Simulation summary

compound	symmetry	theory	bulk resistivity times mean free path along the axis where the product is largest [×10⁻¹⁶ Ω m²]
Pt5AuZn6	Cmmm	DFT-r2SCAN	16.0
Pr2Ni2Cd	P4/mbm	DFT-r2SCAN	21.1
BaPt2GaGe	I4mm	DFT-r2SCAN	23.9
LaPtAu	Imm2	DFT-r2SCAN	24.5
La2YNi2	P4/mbm	DFT-r2SCAN	21.8
Mg6Pt2Sn	Immm	DFT-r2SCAN	22.9
Ti4TaIn3	I4/mmm	DFT-r2SCAN	50.9
HfZr4TiSi4	P4/m	DFT-r2SCAN	26.6